Simulation summary

Al$_{2}$CuNaTe$_{4}$ (space group I-4, #82) by r2SCAN meta-GGA => volume per atom 30.6 A^3/atom
ordered Ge$_{0.75}$Si$_{0.25}$S$_{2}$ (space group Cc, #9) by HSE06 with spin-orbit coupling where it matters, averaged at 300 K, over all directions => ⟨m$_{h}$*⟩ (HSE06) 1.18 m_e
K2ZnV2O7 (space group P-421m) by r2SCAN+rVV10 => volume per atom 16.2 A^3/atom
(111)-oriented AlMn$_{2}$B$_{2}$ MAB phase surface by DFT (PBEsol) => workfunction 4.96 eV
Mo$_{3}$MgBaO$_{8}$ (space group P6$_{3}$mc, #186) by r2SCAN+U => formation energy per atom -2.23 eV per atom
LiMgCrP$_{2}$O$_{8}$ (space group Cm, #8), temperature: 300 by HSE06 hybrid DFT => relative weight of the four-phonon channel in the scattering of phonons that carry heat, from HSE06-based Boltzmann transport at 300 K 7.1 %, MFP below which phonons contribute 50% of κ$_{lat}$ at 300 K (HSE06, BTE) 32.1 nm
Cs4Hg3ZnIn2Al2Te12 (space group C2/c) by r2SCAN meta-GGA => component of the lattice thermal conductivity tensor along b at 300 K (DFT-r2SCAN, BTE) 0.29 W m⁻¹ K⁻¹, Λ at κ$_{cum}$/κ$_{L}$ = 0.5 (r2SCAN phonon BTE, 300 K) 23.9 nm, Γ$_{4ph}$/Γ$_{total}$ of heat-carrying phonons at 300 K (r2SCAN, BTE) 25.3 %, κ$_{L}$ along the highest-κ direction at 300 K (r2SCAN, BTE) 0.29 W m⁻¹ K⁻¹
Ga$_{3}$NiTa$_{5}$ (space group P6$_{3}$/mcm, #193) by r2SCAN meta-GGA => bulk modulus B 198 GPa